Simulation summary

When a P atom (bonded to 3 H, and to Si of the surface) of intact adsorbed PH3 on clean (10$\bar{1}$0) surface of β-Si$_3$N$_4$ (coverage 0.76 per nm²) is calculated with HSE06 ΔSCF on r2SCAN+rVV10 geometries (remark: its lab check passed, but had no case like this), the binding energy E$_b$ of the phosphorus 2p3/2 level with respect to the vacuum level of the surface without adsorbates (calibrated to one measured line) is 139.05 eV. We ran HSE06 ΔSCF on an added P atom (bonded to 2 Si at 2.20 to 2.21 Å with an angle of 104°; 0.4 Å into the Si from the interface) at a Si dangling bond (backed by two Si and one O) with P in place of the Si (charge -2; 0.4 Å into the Si from the interface) in a stack of HfO$_2$/Si(001) (remark: atoms' shifts narrowly missed their lab check; one small model of the interface; includes a wider rearrangement of the stack) and found that its Si-VBM-referenced P 2p3/2 binding energy E$_b$ with single-line calibration to experiment is 126.57 eV. We ran r2SCAN ΔSCF on r2SCAN+rVV10 geometries on a P atom (bonded to 3 H, and to Ge of the surface) of intact adsorbed PH3 on clean Ge(100)-p(2×2) surface with asymmetric dimers (coverage 0.78 per nm²) (remark: its lab check passed, but had no case like this) and found that its binding energy E$_b$ of the phosphorus 2p3/2 level with respect to the vacuum level of the surface without adsorbates (calibrated to one measured line) is 136.54 eV. We ran PBEsol ΔSCF on HSE06 geometries on an added P atom (bonded to 3 Si at 2.17 to 2.19 Å; 0.3 Å into the 4H-SiC from the interface at the C face (000-1) of 4H-SiC) at a C dangling bond (backed by three Si) with P in place of the C (charge 0; 0.3 Å into the 4H-SiC from the interface at the C face (000-1) of 4H-SiC) in a stack of 4H-SiC slab with SiO$_2$-covered polar surfaces (remark: atoms' shifts narrowly missed their lab check; one small model of the interface) and found that its P 2p3/2 CEBE (zero at E$_V$ of 4H-SiC, scale calibrated to one measured line) is 127.61 eV. We ran HSE06 ΔSCF on an added P atom (bonded to 1 O at 1.63 Å and 2 Si at 2.31 Å; 0.4 Å into the Si from the Si/SiO2 interface at the channel's lower face) at a Si dangling bond (backed by two Si and one O) with P in place of the Si (charge 0; 0.4 Å into the Si from the Si/SiO2 interface at the channel's lower face) in a stack of (001) silicon with HfO$_2$ over an interlayer of SiO$_2$ (remark: atoms' shifts narrowly missed their lab check; one small model of the interface) and found that its Si-VBM-referenced P 2p3/2 binding energy E$_b$ with single-line calibration to experiment is 129.60 eV. We ran r2SCAN ΔSCF on r2SCAN+rVV10 geometries on a P atom (bonded to 3 Cl, and to Rh of the surface) of intact adsorbed PCl3 on pristine Rh(111) (coverage 1.01 per nm²) (remark: its lab check passed, but had no case like this; at best metastable, as a reacted form is lower) and found that its P 2p3/2 binding energy (referenced to the Fermi level, calibrated to one measured line) is 131.99 eV. We ran r2SCAN ΔSCF on HSE06 geometries on an added P atom (bonded to 1 O at 1.64 Å and 2 Si at 2.29 Å; 1.1 Å into the Si from the interface) at a Si dangling bond (backed by two Si and one O) with P in place of the Si (charge 0; 1.1 Å into the Si from the interface) in a stack of SiO$_2$/Si(001) (remark: atoms' shifts narrowly missed their lab check; one small model of the interface) and found that its Si-VBM-referenced P 2p3/2 binding energy E$_b$ with single-line calibration to experiment is 129.77 eV. We ran HSE06 ΔSCF on r2SCAN+rVV10 geometries on a P atom (bonded to 3 Cl, and to Al of the surface) of intact adsorbed PCl3 on clean α-Al$_2$O$_3$(0001) (coverage 0.73 per nm²) (remark: its lab check passed, but had no case like this; at best metastable, as a reacted form is lower; less sure, as electrons probably drifted into a level that the hole pulls down) and found that its binding energy E$_b$ of the phosphorus 2p3/2 level with respect to the vacuum level of the surface without adsorbates (calibrated to one measured line) is 139.76 eV.